Simulation summary

Calculations on the band of the skeletal bend at CH bonded to two C, Pt and Ru (mixed with the bend of CH bonded to two C, Pt and Ru; the higher in wavenumber of 2 such; one mode per cell) at the reacting site after the step Pt(MeCp)Me3 → C9H15Pt* + H* (Pt(MeCp)Me3 dissociates at a C-H bond of the ring's methyl) on clean (0001) surface of ruthenium (1.0 nm² supercell) with r2SCAN+rVV10 (remark: not checked against measurements; the product may have lower forms) yield an absolute IR intensity A per cell (E-field perpendicular to the surface) of 0.3 km/mol.
With rev-vdW-DF2, we obtain for the band of the antisymmetric Si-C stretch of CH3 bonded to Si (mixed with the rock of CH3 bonded to Si; one mode per cell) at the reacting site after the step O-H* + SiMe3(NMe2) → O-SiMe3* + HNMe2 on α-cristobalite SiO2(101) with 4.9 single silanols per nm² (1.6 nm² cell) (remark: not checked against measurements; the product may have lower forms; less sure, as it couples to atoms that were held) an absolute IR intensity A per cell (E-field perpendicular to the surface) of 0.5 km/mol.
Calculations on the band of the symmetric Hf-N stretch of N bonded to two C and Hf (mixed with the rock of CH3 bonded to N; symmetric N-C stretch of CH3 bonded to N; one mode per cell) at the reacting site after the step O-H* + Hf(NMe2)4 → O-Hf(NMe2)3* + HNMe2 on β-phase Si3N4 (0001) surface with areal densities of 6.0 OH/nm² and 6.0 NH/nm² (1.5 nm² supercell) with rev-vdW-DF2 (remark: not checked against measurements; the product may have lower forms; less sure, as it couples to atoms that were held) yield an absolute IR intensity A per cell (E-field perpendicular to the surface) of 2.1 km/mol.
Calculations on the band of the rock of CH2 bonded to C and Ir (mixed with the rock of CH3 bonded to C; one mode per cell) at the reacting site before the step Et* + H* → C2H6 (earlier: C2H6 dissociates at a bond to H) on clean (111) surface of iridium (1.0 nm² supercell) with DFT-PBEsol (remark: not checked against measurements) yield an absolute IR intensity A per cell (E-field perpendicular to the surface) of 0.0 km/mol.
With DFT-PBEsol, we obtain for the band of the Mo-O stretch of O bonded to Hf and Mo (one mode per cell) at the reacting site after the step O-H* + MoO2Cl2 → O-MoO2Cl* + HCl on hydroxylated m-HfO2(001) with 7.6 bridging OH/nm² (1.1 nm² supercell) (remark: not checked against measurements; the product may have lower forms; rough, from few k-points) an infrared intensity per cell, sum of the two in-plane polarizations of 330 km/mol.
Calculations on the band of the C-O stretch of O bonded to C and two Mo (the lower in wavenumber of 2 such; one mode per cell) at the reacting site after the step CoCp(CO)2 → Co(C5H5)(CO)* + CO* on clean (110) surface of molybdenum (1.1 nm² supercell) with DFT-PBEsol (remark: not checked against measurements; the product may have lower forms) yield an absolute IR intensity A per cell (E-field perpendicular to the surface) of 2.5 km/mol.
With rev-vdW-DF2, we obtain for the band of the symmetric stretch of H bonded to Ru and Si (mixed with the antisymmetric stretch of H bonded to Ru and Si; one mode per cell) at the reacting site after the step Si-H* + Ru(EtCp)(dmpd) → Si-Ru(EtCp)* + Hdmpd (dmpd = 2,4-dimethylpentadienyl) on H-terminated Si(100)-(2×1) (one H per dimer atom) (1.2 nm² supercell) (remark: not checked against measurements; the product may have lower forms) an absolute IR intensity A per cell (E-field perpendicular to the surface) of 6.3 km/mol.
With DFT-PBEsol, we obtain for the band of the O-H stretch of hydrogen-bonded OH bonded to three Al (the 3rd highest in wavenumber of 3 such; one mode per cell) at the reacting site after the step O-H* + SiMe3(NMe2) → O-SiMe3* + HNMe2 on hydroxylated (1-102) surface of α-Al2O3 at OH coverages of 4.1 nm⁻² (terminal) and 4.1 nm⁻² (bridging) (1.2 nm² supercell) (remark: not checked against measurements; the product may have lower forms; rough, from few k-points) an infrared intensity per cell, sum of the two in-plane polarizations of 2000 km/mol.
Calculations on the band of the Ga-O stretch of O bonded to Ga and Si (one mode per cell) at the reacting site before the step O-H* + O-SiH2(NEt2)* → (O)2SiH2* + HNEt2 (earlier: SiH2(NEt2)2 binds at O-H and loses NEt2 as HNEt2) on amorphous InGaZnO4 with a surface OH density of 6.9 nm⁻² (1.2 nm² supercell) with DFT-PBEsol (remark: not checked against measurements; one small patch, and a learned potential made the glass; rough, from few k-points) yield an infrared intensity per cell, sum of the two in-plane polarizations of 12 km/mol.
With DFT-PBEsol, we obtain for the band of the skeletal bend at Zr bonded to six O (mixed with the skeletal bend at Zr bonded to seven O; symmetric Hf-O stretch of O bonded to Hf and two Zr; one mode per cell) at the reacting site after the step O-H* + HfCl4 → O-HfCl3* + HCl on hydroxylated m-ZrO2(001) with 7.5 bridging OH/nm² (1.1 nm² supercell) (remark: not checked against measurements; the product may have lower forms; rough, from few k-points) an infrared intensity per cell, sum of the two in-plane polarizations of 22 km/mol.